Computed values

Task: estimate the r2SCAN+rVV10 result for a film of LaZn5(0001) on Ar(111).
Answer: shortest distance across the interface 3.35 Å and interface dipole 0.495 eV

Task: estimate the r2SCAN+rVV10 result for a film of Ti(10-10) on CoO(100).
Answer: shortest distance across the interface 1.86 Å

Q: What does r2SCAN+rVV10 give for P63/m Si3N4(10-10) on Fd-3m Si(100), fit 2?
A: The shortest distance across the interface is 1.82 Å.

Q: What does r2SCAN+rVV10 give for Fm-3m CoSi2(111) on P63/mmc NiSb(0001), fit 4?
A: The shortest distance across the interface is 2.29 Å and the work function difference (CoSi2 minus NiSb) is 0.571 eV.